Simulation summary

HSE06+D3 gives a sheet of InGa2Te3 [C2/m] (2 layers) an ionization energy of 5.42 eV.
LDA predicts that a two-dimensional crystal of ZrF4 [Ccce] (1-layer slab) has an ionization energy of 10.18 eV.
r²SCAN gives the (10-10) surface of MgCuAs [P63mc] (7.1 Å film) an ionization energy of 4.44 eV.
HSE12 gives a (010) slab of TaGaO4 [Pna2_1] (9.3-Å-thick slab) an ionization energy of 9.47 eV.